Calculations on TiTeH₂ (space group R3̄m) with PBEsol+DMFT yield a largest lasting moment of a d shell in the paramagnet of 0.075 μB, a largest instantaneous moment of a d shell of 1.586 μB and a mass enhancement of the quasiparticles of 1.127.
With PBEsol+DMFT, we obtain for Cr₅Te (space group Cmmm) (8 GPa) a largest lasting moment of a d shell in the paramagnet of 0.276 μB, a largest instantaneous moment of a d shell of 1.979 μB and a mass enhancement of the quasiparticles of 1.327.
Calculations on Zn₃Ti (space group P6₃/mmc) (same cell size and shape as ZrZn₃) with PBEsol+DMFT yield a largest lasting moment of a d shell in the paramagnet of 0.334 μB, a largest instantaneous moment of a d shell of 1.845 μB and a mass enhancement of the quasiparticles of 1.264.
Calculations on CoCsS₂ (space group Immm) (-1.2% uniaxial deformation along [001]) with PBEsol+DMFT yield a largest lasting moment of a d shell in the paramagnet of 0.685 μB, a largest instantaneous moment of a d shell of 1.669 μB and a mass enhancement of the quasiparticles of 1.653.
Calculations on Zr2VC3 (space group Immm) with PBEsol+DMFT yield a largest lasting moment of a d shell in the paramagnet of 0.147 μB, a largest instantaneous moment of a d shell of 1.744 μB and a mass enhancement of the quasiparticles of 1.127.
With PBEsol+DMFT, we obtain for Rh₂LiGe (space group Fm3̄m) a largest lasting moment of a d shell in the paramagnet of 0.027 μB, a largest instantaneous moment of a d shell of 1.141 μB and a mass enhancement of the quasiparticles of 1.107.
Calculations on RhKTeSe (space group R3m) with PBEsol+DMFT yield a largest lasting moment of a d shell in the paramagnet of 0.027 μB and a largest instantaneous moment of a d shell of 1.149 μB.
With PBEsol+DMFT, we obtain for CrWHf₄ (space group P4/mmm) a largest lasting moment of a d shell in the paramagnet of 2.693 μB and a largest instantaneous moment of a d shell of 3.148 μB.
Calculations on BaCoIn3 (space group Pm-3m) with PBEsol+DMFT yield a largest lasting moment of a d shell in the paramagnet of 0.183 μB, a largest instantaneous moment of a d shell of 1.388 μB and a mass enhancement of the quasiparticles of 1.223.
Calculations on B19 PtNb with PBEsol+DMFT yield a largest lasting moment of a d shell in the paramagnet of 0.145 μB, a largest instantaneous moment of a d shell of 1.743 μB and a mass enhancement of the quasiparticles of 1.124.
With PBEsol+DMFT, we obtain for titanium(II) oxide (space group P6̄2m) a largest lasting moment of a d shell in the paramagnet of 0.024 μB, a largest instantaneous moment of a d shell of 1.476 μB and a mass enhancement of the quasiparticles of 1.215.
Calculations on Al₂Co₃Ti (space group P4/mmm) with PBEsol+DMFT yield a largest lasting moment of a d shell in the paramagnet of 0.285 μB, a largest instantaneous moment of a d shell of 1.592 μB and a mass enhancement of the quasiparticles of 1.522.
With PBEsol+DMFT, we obtain for CoTiGe (space group P6̄2m) (-1.2% uniaxial deformation along [112̄0]) a largest lasting moment of a d shell in the paramagnet of 0.274 μB, a largest instantaneous moment of a d shell of 1.613 μB and a mass enhancement of the quasiparticles of 1.408.
Calculations on Cd₂ZnFe₉ (space group Cmmm) with PBEsol+DMFT yield a largest lasting moment of a d shell in the paramagnet of 1.394 μB, a largest instantaneous moment of a d shell of 2.176 μB and a mass enhancement of the quasiparticles of 3.022.
With PBEsol+DMFT, we obtain for B2 MnNi (space group Pm3̄m) (uniaxial ε_[110] = +1.6%, ε_⊥ = 0) a largest lasting moment of a d shell in the paramagnet of 3.660 μB and a largest instantaneous moment of a d shell of 3.788 μB.
Calculations on La2Ni2GeP (space group P-6m2) with PBEsol+DMFT yield a largest lasting moment of a d shell in the paramagnet of 0.074 μB, a largest instantaneous moment of a d shell of 1.007 μB and a mass enhancement of the quasiparticles of 1.204.
Calculations on HfMnFe6Al4 (space group C2/m) with PBEsol+DMFT yield a largest lasting moment of a d shell in the paramagnet of 2.521 μB and a largest instantaneous moment of a d shell of 2.951 μB.
With PBEsol+DMFT, we obtain for WTiGe (space group P4/nmm) a largest lasting moment of a d shell in the paramagnet of 0.160 μB, a largest instantaneous moment of a d shell of 1.639 μB and a mass enhancement of the quasiparticles of 1.111.
With PBEsol+DMFT, we obtain for FeAsTe (space group P21/c) a largest lasting moment of a d shell in the paramagnet of 0.000 μB and a largest instantaneous moment of a d shell of 1.603 μB.
With PBEsol+DMFT, we obtain for Al₂IrRu₃Ti₂ (space group I4̄m2) a largest lasting moment of a d shell in the paramagnet of 0.065 μB, a largest instantaneous moment of a d shell of 1.521 μB and a mass enhancement of the quasiparticles of 1.101.
With PBEsol+DMFT, we obtain for VYOSe₂ (space group C2/m) (2.5 GPa) a largest lasting moment of a d shell in the paramagnet of 2.166 μB and a largest instantaneous moment of a d shell of 2.488 μB.
With PBEsol+DMFT, we obtain for Pb2TiS3Se3 (space group P3m1) (on the lattice of Sn2TiS3Se3) a largest lasting moment of a d shell in the paramagnet of 0.042 μB, a largest instantaneous moment of a d shell of 1.434 μB and a mass enhancement of the quasiparticles of 1.007.
With PBEsol+DMFT, we obtain for rhombohedral lanthanum orthoferrite (space group R3̄c) (-1.2% equibiaxial strain in (0001)) a largest lasting moment of a d shell in the paramagnet of 4.622 μB and a largest instantaneous moment of a d shell of 4.656 μB.
With PBEsol+DMFT, we obtain for Ni₂SmP₂ (space group Fmmm) (+1% equibiaxial strain in (001)) a largest lasting moment of a d shell in the paramagnet of 0.043 μB, a largest instantaneous moment of a d shell of 0.972 μB and a mass enhancement of the quasiparticles of 1.155.
With PBEsol+DMFT, we obtain for HfZr2TiO8 (space group I-42m) (-1% biaxial strain in the (001) plane) a largest lasting moment of a d shell in the paramagnet of 0.000 μB and a largest instantaneous moment of a d shell of 1.187 μB.
Calculations on WC-type molybdenum mononitride ([112̄0]–[0001] shear strain: +3.6%) with PBEsol+DMFT yield a largest lasting moment of a d shell in the paramagnet of 0.070 μB, a largest instantaneous moment of a d shell of 1.698 μB and a mass enhancement of the quasiparticles of 1.113.
With PBEsol+DMFT, we obtain for Co₂Pt (space group Cmcm) a largest lasting moment of a d shell in the paramagnet of 1.213 μB, a largest instantaneous moment of a d shell of 1.772 μB and a mass enhancement of the quasiparticles of 2.902.
Calculations on beta-moly disilicide (space group P6₂22) with PBEsol+DMFT yield a largest lasting moment of a d shell in the paramagnet of 0.062 μB and a largest instantaneous moment of a d shell of 1.677 μB.
With PBEsol+DMFT, we obtain for Ti2N (space group P-3m1) (+3.6% shear strain between [11-20] and [1-100]) a largest lasting moment of a d shell in the paramagnet of 0.142 μB, a largest instantaneous moment of a d shell of 1.540 μB and a mass enhancement of the quasiparticles of 1.188.
With PBEsol+DMFT, we obtain for ZrTiN2 (space group P-6m2) a largest lasting moment of a d shell in the paramagnet of 0.056 μB, a largest instantaneous moment of a d shell of 1.392 μB and a mass enhancement of the quasiparticles of 1.080.
With PBEsol+DMFT, we obtain for Co₄NiTi (space group F4̄3m) a largest lasting moment of a d shell in the paramagnet of 0.561 μB, a largest instantaneous moment of a d shell of 1.619 μB and a mass enhancement of the quasiparticles of 2.003.
With PBEsol+DMFT, we obtain for SnTiS₄ (space group P222₁) a largest lasting moment of a d shell in the paramagnet of 0.000 μB and a largest instantaneous moment of a d shell of 1.470 μB.